First-principles data

[DFT-HSE06] BaLiBiTe3 [P21/m, #11]: mean distance from Ba to its 10 nearest neighbours = 3.696 Å
[DFT-PBEsol] BaCaWO3F4 [Cc, #9]: mean distance from Ba to its 10 nearest neighbours = 2.884 Å, mean distance from Ca to its 10 nearest neighbours = 2.658 Å
[DFT-HSE06] BaSr3Rh2H10 [Pmm2, #25]: mean distance from Ba to its 10 nearest neighbours = 2.796 Å